Computed values

| Crystal | Space group | Functional | Shear modulus [GPa] | Young's modulus [GPa] |
|---|---|---|---|---|
| cubic Nd2Ge2O7 | Fd-3m | r2SCAN+rVV10 | 109 | 277 |